Task: estimate the SevenNet-0 (machine-learned potential) result for tetragonal WFe$_3$Si$_2$ (P4/mmm) (+1.5% uniaxial strain along [100]).
Answer: minimum optical phonon frequency ω$_{min}$ at the Γ point (imaginary modes negative) 96.78 1/cm

Task: estimate the GGA-PBEsol result for orthorhombic RbLiI$_2$ (Cmcm).
Answer: formation energy from the elements -1.51 eV/atom

Q: What does M06-2X give for monoclinic Sr$_3$Ca$_3$GeO$_8$ (C2/m)?
A: The theoretical band gap is 6.08 eV.

Task: estimate the HSE result for monoclinic KAgSbCl$_6$ (C2).
Answer: theoretical band gap 0.00 eV

Q: What does r²SCAN give for tetragonal BaZnSnSi$_2$ (I$\bar{4}$m2)?
A: The formation energy from the elements is -0.16 eV/atom.

Q: What does N12 give for triclinic InPS$_3$Se (P1) (-1.5% uniaxial strain along [001])?
A: The V/N is 25.7 Å3/atom.

Q: What does GGA-PBEsol give for tetragonal ZrTaAg (P4/nmm)?
A: The DOS within ~0.2 eV of E$_F$ is 0.877 states/eV per atom, the isotropic shear modulus μ (Hill approximation) is 52.70 GPa, the VRH-averaged elastic modulus E is 140.9 GPa, the C11 is 195.1 GPa, the C12 is 115.1 GPa and the C13 is 122.5 GPa.

Q: What does HISS give for tetragonal AuAlSnS$_4$ (I$\bar{4}$) (on the lattice of AgAlSnS4)?
A: The theoretical band gap is 2.48 eV.

Q: What does r2SCAN+rVV10 give for hexagonal IrRu$_3$ (P6$_3$/mmc)?
A: The V/N is 13.6 Å3/atom.

Q: What does HISS give for monoclinic In$_3$Al$_2$GaP$_6$ (C2/m)?
A: The theoretical band gap is 0.00 eV.

Q: What does r²SCAN give for CdGa2Te4 (R-3m)?
A: The DOS within ~0.2 eV of E$_F$ is 0.120 states/eV per atom.

Q: What does DSH give for GaAsSSe3 (P1)?
A: The theoretical minimum vertical band gap is 2.692 eV.

Q: What does HSE give for rhombohedral YAgSeTe (R$\bar{3}$m)?
A: The theoretical band gap is 2.29 eV.

Task: estimate the PET-OMAD-S (machine-learned potential) result for cubic CaCl$_2$ (Fm$\bar{3}$m).
Answer: formation energy from the elements -2.42 eV/atom
In the lab, CaCl2 (hydrophilite, Pnnm) shows a formation enthalpy of -795.8 kJ/mol, or -2.749 eV/atom (298.15 K).

Task: estimate the WC result for tetragonal W$_5$Mo$_4$ (I4/mmm).
Answer: V/N 15.7 Å3/atom

Q: What does r²SCAN give for α-quartz GeO$_2$ (+3% biaxial strain in the (0001) plane)?
A: The strain perpendicular to the (0001) plane is -1.377 %.

Q: What does r2SCAN+D3(BJ) give for trigonal Hf$_2$S$_2$SeTe (P3m1)?
A: The lattice parameter a is 3.731 angstrom, the c-axis length is 12.45 angstrom, the density ρ is 6.944 g/cm³ and the mean nearest-neighbour distance is 2.639 angstrom.

Q: What does optB88-vdW give for orthorhombic BaMgAg$_2$Au (Imm2)?
A: The DOS within ~0.2 eV of E$_F$ is 0.438 states/eV per atom.

Task: estimate the HSE result for tetragonal Zn$_3$SeTe$_2$ (P$\bar{4}$m2).
Answer: theoretical band gap 1.99 eV

Q: What does HSE give for B2 RuAl (Pm-3m) (remark: without LO-TO splitting)?
A: The highest phonon wavenumber at q = 0 (without LO–TO splitting) is 317 1/cm.

Q: What does GGA-PBEsol give for tetragonal BeZnS$_2$ (P$\bar{4}$m2) (+1.5% biaxial strain in the (001) plane)?
A: The V/N is 16.8 Å3/atom.

Q: What does rVV10 give for tetragonal Ni$_5$SbTe$_2$ (I4/mmm) (at 8 GPa) (remark: without LO-TO splitting)?
A: The highest phonon wavenumber at q = 0 (without LO–TO splitting) is 268 1/cm.

Task: estimate the rVV10 result for rhombohedral Pb$_2$SeBr$_2$ (R$\bar{3}$m).
Answer: formation energy from the elements -0.93 eV/atom

Q: What does GGA-PBEsol give for monoclinic Sc$_4$AsSb$_2$Bi (P2/m) (-2.4% biaxial strain in the (001) plane)?
A: The DOS within ~0.2 eV of E$_F$ is 0.202 states/eV per atom, the strain energy is 8.968 meV atom⁻¹ and the average in-plane stress (tensile positive) is -2.593 GPa.

Q: What does r²SCAN give for trigonal KAg$_3$Se$_2$ (P$\bar{3}$m1)?
A: The hole effective mass m$_h$* harmonically averaged over directions is 0.567 m_e.

Task: estimate the GGA-PBEsol result for orthorhombic WTiSi$_2$ (Imm2).
Answer: formation energy from the elements -0.38 eV/atom

Q: What does GGA-PBEsol give for cubic Ti$_6$PdPt (Pm$\bar{3}$)?
A: The bulk elastic modulus is 161 GPa.

Q: What does r2SCAN-L give for orthorhombic ScAlGa (Cmcm)?
A: The DOS within ~0.2 eV of E$_F$ is 0.511 states/eV per atom.

Q: What does MACE-MPA-0 (machine-learned potential) give for tetragonal TaNb$_2$P$_3$ (I4$_1$md)?
A: The bulk elastic modulus is 207 GPa.

Q: What does HSE give for trigonal Pb$_2$H$_2$O$_2$ClBr (P3m1)?
A: The V/N is 19.8 Å3/atom.

Task: estimate the HISS result for orthorhombic Pt$_4$AgTi$_5$ (Pmmm).
Answer: theoretical band gap 0.00 eV

Q: What does DD-r2SCANH give for BaSiP2O8 (C2/m) (at 6 GPa)?
A: The theoretical band gap is 9.78 eV.